Calculated properties

With GGA-PBEsol, we obtain for C54 TiSi$_{2}$ with Ni substituted on Ti sites at the (131) twin boundary (one solute atom per 0.73 nm², with a the shortest axis and c the longest) (remark: not checked against measurements) a segregation energy from a substitutional site in bulk TiSi2 (negative if bound) (most stable site) of -0.75 eV.